Within HSE, a Si dangling bond back-bonded to two O atoms and one Si atom near the SiO₂/Si₀.₇₅Ge₀.₂₅(110) interface (Si₀.₇₅Ge₀.₂₅ strained to Si) (1.4 Å into the amorphous SiO2 from interface 1, total charge -1, reaction: Si-H + H in a bond of the channel → bare Si + H2) (remark: one path at one site in one model; the bonds that change differ from those named; this method missed its lab check) is found to have an energy of the initial state relative to the neutral dangling bond alone, H2 in the gas and an electron at the conduction edge of Si0.75Ge0.25 of -0.61 eV and an energy of the transition state relative to the neutral dangling bond alone, H2 in the gas and an electron at the conduction edge of Si0.75Ge0.25 of 1.55 eV.